Computed values

## c-boron monophosphide, Cu dopant on a B site, net charge -2 e
r²SCAN results
d(Cu–P) for the 4 closest P atoms: 2.11 Å
force constant k of the Cu–P stretch (4 nearest P atoms): 10.6 eV/Å²